First-principles data

Calculations on gaseous WCl5(NHMe) (name: pentachloro(methylamido)tungsten) with ωB97M-V//ωB97X-D3(BJ) yield a N 2p share of the orbital emptied by vertical ionization of 48 %, a Cl 3p share of the orbital emptied by vertical ionization of 32 %, a W 5d share of the orbital emptied by vertical ionization of 9 %, a H 1s share of the orbital emptied by vertical ionization of 7 % and a root-mean-square radius of the orbital emptied by vertical ionization of 2.0 Å. With rev-vdW-DF2, we obtain for Al/Sc-terminated Al3Sc(111) with one Al atom 2.5 Å below the surface replaced by Nb a height of Nb above the clean surface's top atoms of -2.47 Å, a displacement of Nb from the lattice site of 0.04 Å, a distance from Nb to the nearest Al of 2.84 Å, a distance from Nb to the nearest Sc of 2.87 Å, a Bader charge of Nb of -0.44 e and a largest displacement of a host atom of 0.10 Å. With r²SCAN, we obtain for copper-site zinc in Cu2 O1 [Pn-3m] (charge +1, atom: O with 1 Zn at 1.85 Å and 3 Cu at 1.85 Å, 1.9 Å from the defect) a Bader charge of O (ground state) of -1.12 e and a change in the Bader charge of O (from the perfect crystal) of -0.02 e. Calculations on the reaction O-SiH2(NHtBu)* → O-SiH2(NH2)* + Me2C=CH2 (alkene elimination; following O-H* + SiH2(NHtBu)2 → O-SiH2(NHtBu)* + tBuNH2; the grafted Si is bonded to one O of the surface) on α-cristobalite SiO2(101) terminated by 4.9 non-geminal single silanol groups per nm² (1.63 nm² simulation cell) with r2SCAN+rVV10 yield a zero-point correction to the activation barrier of -0.14 eV and a zero-point correction to the reaction energy (to the separated products) of -0.05 eV. Calculations on the initial uptake of MoO2Cl2 after the inhibitor 1,2,4-triazole (100 Pa; a full layer wherever it stays) on bare Mo(110) versus amorphous Si3N4 with 4.3 NH2 and 4.3 NH per nm² (precursor at 10 Pa) with transition-state theory on rev-vdW-DF2//r2SCAN+rVV10 (no better than guessing on published processes) (remark: this method missed its lab check on sticking probabilities; first steps on ideal surfaces, not a film's selectivity; one patch of a glass that a learned potential made; the limits are for a further step that takes 1 s or no time; the slab has a lower form; this approach missed its lab check on selectivity; uptake on Mo(110) may be too high) yield a lower limit of log10 of the uptake rate on Mo(110) over that on Si3N4 (550 °C) of 5.6 and a upper limit of log10 of the uptake rate on Mo(110) over that on Si3N4 (550 °C) of 8.2. With B2GP-PLYP-D3(BJ)//ωB97X-D3(BJ), we obtain for the gas-phase DEA reaction TaCl4I + e⁻ → TaCl3I + Cl⁻ (remark: not checked against measurements) a thermochemical threshold energy at 0 K of 0.19 eV. With rev-vdW-DF2//r2SCAN+rVV10, we obtain for a neutral As atom on Si's site in clean Si(001)-2×1, with its top layer of Sb (2.36 nm² cell) (remark: r2SCAN+rVV10 missed its lab check) a segregation energy from the ninth atomic layer to the second atomic layer (negative if favourable) of -0.09 eV, a segregation energy from the ninth atomic layer to the third atomic layer (between the dimer rows) (negative if favourable) of 0.09 eV, a segregation energy from the ninth atomic layer to the fourth atomic layer (between the dimer rows) (negative if favourable) of 0.07 eV, a segregation energy from the ninth atomic layer to the fourth atomic layer (under a dimer row) (negative if favourable) of 0.00 eV and a segregation energy from the ninth atomic layer to the sixth atomic layer (negative if favourable) of -0.01 eV. Calculations on the reaction SnBr3I(g) + e⁻ → SnBr2I⁺(g) + Br(g) + 2e⁻ with r2SCAN-D4//ωB97X-D3(BJ) (remark: not checked against measurements) yield a thermochemical threshold energy at 0 K of 10.98 eV.